1. cubic yttria, vanadium substitutional on yttrium, on the Y site with 6 O neighbours at a mean 2.28 Å, net spin 1 μB at charge +1 and 2 μB at charge 0: DD-r²SCAN mass-weighted displacement ΔQ between the charge states (+1/0) 1.68 amu^½ Å, largest displacement of an atom between the charge states (+1/0) 0.21 Å
2. As replacing Al near the interface between an Al2O3 overlayer and cation-terminated In0.5Ga0.5As(001), 2.1 Å into the amorphous Al2O3 from interface 1, the upper cation-terminated (001) face of In0.5Ga0.5As against Al2O3, at a site bonded to 6 O: hybrid DFT (HSE06) (remark: one site in one model; one charge is only metastable; includes a wider rearrangement of the stack; not converged with the cell's size; this method missed its lab check; includes rebonding) mass-weighted displacement ΔQ between the charge states (+2/0) 18.2 amu^½ Å